{"formula": "a Si dangling bond (backed by three C) with P in place of the Si near the interface of SiO2 on the polar faces of 4H-SiC (model 3)", "case": "0.7 Å into the 4H-SiC from interface 1, the Si face, (0001), of 4H-SiC against SiO2", "xc": "r2SCAN meta-GGA", "remark": "one site in one model; shallow levels aren't counted", "lowest-formation-energy charge state with the Fermi level at the valence band edge of 4H-SiC [e]": 1, "defect charge state with the Fermi level at the conduction band edge of 4H-SiC [e]": 0.00}